DFT results

## bare Cu(111), (diisopropylamino)silane adsorbed, 0.88 nm² cell
r²SCAN+rVV10 results
d<sub>min</sub>(Si_molecule–Cu_surface): 2.34 Å
d<sub>min</sub>(H_molecule–Cu_surface): 1.61 Å
max. Δd/d<sub>0</sub> of the molecule's Si-H bonds on adsorption: 13 %
net Bader charge of the adsorbed molecule: -0.08 e